Calculated properties

ωB97X-V gives the product complex of the gas-phase ligand exchange NiCl2 + AlI3 → NiClI + AlClI2 (triplet) an Al-Cl bond distance (bond that forms during the reaction) of 2.20 Å and a Mayer bond order of the new Al–Cl bond made by the reaction of 0.84.